DFT results

Crystal	Symmetry	Theory	Calculated energy gap [eV]
monoclinic ordered In$_{0.75}$Al$_{0.25}$As	Cm, monoclinic	GLLB-SC	0.95